a-(Al₂O₃)₀.₄₁₈(TiO₂)₀.₅₈₂ by r2SCAN+rVV10 (remark: a learned potential made the glass) -> mass density 3.511 g/cc, Young's modulus E 138 GPa, ⟨CN_cation⟩ 5.01, mean bond length 1.876 Å, formation energy -3.24 eV atom⁻¹
a-(Al₂O₃)₀.₂₉₄(HfO₂)₀.₅₂₉(Nb₂O₅)₀.₁₇₆ by r2SCAN+rVV10 (remark: a learned potential made the glass) -> mass density 6.035 g/cc, Young's modulus E 132 GPa, ⟨CN_cation⟩ 5.57, mean bond length 1.977 Å, formation energy -3.30 eV atom⁻¹
amorphous Si54Ba39Mg7 oxide by r2SCAN+rVV10 (remark: a learned potential made the glass) -> mass density 3.960 g/cc, Young's modulus E 56.9 GPa, ⟨CN_cation⟩ 5.47, mean bond length 2.303 Å, formation energy -3.16 eV atom⁻¹
amorphous Al50Si42La8 oxide by a learned potential -> mass density 2.888 g/cc, number density (ρN) 73.87 atoms/nm³, ⟨CN_cation⟩ 4.396
a-(SiO₂)₀.₃₀₂(Al₂O₃)₀.₁₁₇(TeO₂)₀.₅₈₁ by r2SCAN+rVV10 (remark: a learned potential made the glass) -> mass density 4.204 g/cc, Young's modulus E 51.2 GPa, ⟨CN_cation⟩ 4.00, mean bond length 1.815 Å, formation energy -1.99 eV atom⁻¹
amorphous Si73B19Al8 oxide by r2SCAN+rVV10 (remark: a learned potential made the glass) -> mass density 2.189 g/cc, Young's modulus E 54.9 GPa, ⟨CN_cation⟩ 3.80, mean bond length 1.590 Å, formation energy -2.89 eV atom⁻¹
amorphous Si42Ti25Al23B10 oxide by r2SCAN+rVV10 (remark: a learned potential made the glass) -> mass density 2.626 g/cc, Young's modulus E 67.8 GPa, ⟨CN_cation⟩ 4.14, mean bond length 1.704 Å, formation energy -3.02 eV atom⁻¹
a-(Al₂O₃)₀.₆₂₆(ZrO₂)₀.₂₆(HfO₂)₀.₁₁₄ by r2SCAN+rVV10 (remark: a learned potential made the glass) -> mass density 4.245 g/cc, Young's modulus E 160 GPa, ⟨CN_cation⟩ 5.10, mean bond length 1.904 Å, formation energy -3.34 eV atom⁻¹
amorphous Ge48As20Te32 by r2SCAN+rVV10 (remark: a learned potential made the glass) -> mass density 5.302 g/cc, Young's modulus E 33.9 GPa, average coordination number 3.17, mean bond length 2.584 Å, formation energy 0.0908 eV atom⁻¹
a-(In₂O₃)₀.₁₇₆(SnO₂)₀.₃₀₆(MgO)₀.₂₈₂(WO₃)₀.₂₃₅ by r2SCAN+rVV10 (remark: a learned potential made the glass) -> mass density 6.213 g/cc, Young's modulus E 98.1 GPa, ⟨CN_cation⟩ 5.37, mean bond length 2.038 Å, formation energy -2.11 eV atom⁻¹
a-In₉Se₉₁ (at.%) by r2SCAN+rVV10 (remark: a learned potential made the glass) -> mass density 4.488 g/cc, Young's modulus E 14.3 GPa, mean bond length 2.461 Å, formation energy -0.0370 eV atom⁻¹
a-Al₀.₃₉Hf₀.₃₄Sr₀.₂₇O₁.₀₂₃N₀.₃₄₁ by r2SCAN+rVV10 (remark: a learned potential made the glass) -> mass density 5.826 g/cc, Young's modulus E 107 GPa, ⟨CN_cation⟩ 5.23, mean bond length 2.178 Å, formation energy -2.89 eV atom⁻¹